First-principles data

1. Rb$_{2}$CaZn$_{2}$Se$_{3}$S [Cm]: DFT (PBEsol) ε$_{∞}$ (isotropic average) 5.039, static refractive index n(0) averaged over directions 2.245
2. ZrSeS [Imma]: GFN1-xTB (tight binding) G$_{H}$ 13.91 GPa, Young's modulus E in the Hill approximation 35.47 GPa, excess enthalpy over a mechanical mixture of Fd$\bar{3}$m ZrS$_{2}$ and Fd$\bar{3}$m ZrSe$_{2}$ -36.79 meV atom⁻¹, Poisson's ratio from the Hill-averaged bulk and shear moduli 0.275, longitudinal wave velocity of the polycrystalline aggregate 3.182 km/s, polycrystalline transverse sound velocity 1.772 km/s
3. Bi2Te3-type In$_{2}$Te$_{3}$: r2SCAN+rVV10 D(E) averaged from about 0.4 eV below to about 0.4 eV above E$_{F}$ 0.294 states/eV per atom
4. Mg$_{8}$PdAu$_{2}$ [Immm]: DFT (PBEsol) E$_{f}$ -0.4 eV/atom
5. NaLuSe2 [R-3m], (11-20) surface, 10.0 Å film: HSE06 hybrid DFT avg. NN distance r$_{NN}$ 2.781 Å, film thickness (nucleus to nucleus) 8.303 Å, minimum interatomic distance 2.676 Å
6. paolovite (Pd$_{2}$Sn), Pt substitutional on Sn, substituted fraction x = 1/8: r2SCAN meta-GGA (remark: doubtful: the average over energy may be far from the value at the Fermi level itself, and can even change the other way) D(E) averaged from about 0.4 eV below to about 0.4 eV above E$_{F}$ 0.358 states/eV per atom
7. Na$_{2}$BaSiSe$_{4}$ [I$\bar{4}$2m], neutral Se-on-Si antisite defect, 32-atom simulation cell, with respect to the elemental phases: r2SCAN meta-GGA E$_{form}$ 3.4 eV
8. La$_{3}$Rh$_{2}$NiSn$_{3}$ [P$\bar{6}$2m], (10$\bar{1}$0)-oriented surface, 19.4 Å thin film: DFT (PBEsol) D(E) averaged from about 0.2 eV below to about 0.2 eV above E$_{F}$ 0.596 states/eV per atom
9. Pd$_{3}$Au$_{2}$In$_{2}$ [R$\bar{3}$m], neutral missing Pd atom (14-fold site), 28-atom simulation cell, with respect to the elemental phases: r2SCAN+SOC (remark: doubtful: it includes the strain energy of another functional's geometry) E$_{form}$ 1.1 eV
10. ErSCl [Pmmn], two-dimensional crystal, 1 layer thick: PET-OMat-S+D3(BJ) (machine-learned potential) cleaving energy 0.3 J/m2
11. CaAuAl2 [Cmcm], (001) surface, 3.5 Å film: TM calculated energy gap 0.0 eV
12. Ca$_{2}$RuH$_{6}$ [Fm$\bar{3}$m]: DFT-LDA (remark: doubtful: it includes the strain energy of another functional's geometry) E$_{f}$ -0.9 eV/atom
13. BiGaSnTe [R3m], neutral Bi-on-Ga antisite defect, 28-atom simulation cell, with respect to the elemental phases: rVV10 E$_{form}$ 0.7 eV
14. W$_{4}$SnS$_{10}$ [Cm]: rev-vdW-DF2 calculated energy gap 0.0 eV
15. PuAl4 [Imma], (100) surface, 4.4 Å film: DFT (PBEsol) (remark: not the ground state) net magnetic moment μ 1.2 Bohr magnetons per atom
16. marcasite-type NiSe$_{2}$ [Pnnm], (100)-oriented surface, 4.8 Å thin film: HSE06 hybrid DFT vacuum work function 4.9 eV
17. Na$_{2}$ZrCl$_{6}$ [R$\bar{3}$], two-dimensional crystal, 2 ML: HSE06+D3(BJ) calculated minimum direct band gap 5.176 eV, hole eff. mass (directional harmonic avg.) 4.687 m_e
18. Ca$_{7}$CuPt$_{2}$O$_{12}$ [C2]: AK13 max. atomic spin moment m$_{s}$ 0.577 μB
19. Hf$_{4}$TaN$_{4}$ [I4/m]: MACE-MPA-0 (machine-learned potential) (remark: without LO-TO splitting) highest phonon wavenumber at q = 0 (without LO–TO splitting) 490 cm^-1
20. Au$_{5}$Ag$_{4}$Zn$_{4}$ [P$\bar{1}$], neutral Au-on-Ag antisite defect, 26-atom supercell: r2SCAN+SOC (remark: doubtful) D(E) averaged from about 0.4 eV below to about 0.4 eV above E$_{F}$ 0.298 states/eV per atom
21. BaRu$_{2}$Ge$_{2}$ [Fddd]: BEEF-vdW (remark: doubtful: it includes the strain energy of another functional's geometry) E$_{f}$ -0.5 eV/atom
22. GaAl$_{2}$As$_{3}$ [Cmc2$_{1}$], (010)-oriented surface, 10.4 Å thin film: HLE17 electron affinity χ 4.5 eV
23. Cd$_{5}$HgSeTe$_{5}$ [P3m1], Ga substitutional on Hg, substituted fraction x = 1/4: r2SCAN+D4 (remark: doubtful: it includes the strain energy of another functional's geometry) substitutional energy 0.3 eV
24. K₃RbC₄O₄ [Amm2, No. 38]: DFT (PBEsol) E$_{f}$ -0.9 eV/atom
25. TaTi$_{2}$Si$_{3}$ [P2/m], neutral missing Si atom (next to 4 Si, 4 Ta and 4 Ti), 36-atom simulation cell, with respect to the elemental phases: MACE-MPA-0 (machine-learned potential) E$_{form}$ 1.6 eV
26. PtPd$_{4}$Ni$_{4}$ [I4/mmm]: EAM (force field) G$_{H}$ 52.61 GPa, Young's modulus E in the Hill approximation 143.3 GPa, elastic stiffness constant C$_{11}$ 259.7 GPa, elastic stiffness constant C$_{12}$ 107.5 GPa, elastic stiffness constant C$_{13}$ 154.8 GPa, elastic stiffness constant C$_{33}$ 204.8 GPa
27. LiRuO$_{2}$ [Pnnm]: r2SCAN meta-GGA lattice constant a 4.977 Å, b-axis lattice constant 5.089 Å, unit cell dimension c 2.748 Å, ρ 6.681 g/cm^3, avg. NN distance r$_{NN}$ 2.052 Å, mean bond length at the Li site for 6-fold coordination 2.060 Å
28. MgZrTiO5 [C2/m], (100) surface, 10.0 Å film: DFT (PBEsol) ionization energy 7.2 eV
29. CaPt$_{3}$Al$_{2}$ [P6/mmm], Sc substitutional on Ca, 25% Sc-doped: OFR2 (remark: doubtful) D(E) averaged from about 0.4 eV below to about 0.4 eV above E$_{F}$ 0.331 states/eV per atom
30. α-Zn$_{3}$BPO$_{7}$, S substitutional on O (site 1 of 9), substituted fraction x = 1/28: GAM (remark: doubtful: it includes the strain energy of another functional's geometry) substitutional energy 2.9 eV
31. Fe$_{3}$N$_{2}$ [Pnma]: DFT (PBEsol) D(E) averaged from about 0.4 eV below to about 0.4 eV above E$_{F}$ 0.840 states/eV per atom, spin polarisation near the Fermi level -20.50 %, G$_{H}$ 111.7 GPa, Young's modulus E in the Hill approximation 292.6 GPa, max. atomic spin moment m$_{s}$ 1.901 μB, Poisson's ratio from the Hill-averaged bulk and shear moduli 0.309
32. Mg$_{3}$Y$_{3}$PdGa$_{2}$ [P31m]: r2SCAN meta-GGA D(E) averaged from about 0.4 eV below to about 0.4 eV above E$_{F}$ 0.672 states/eV per atom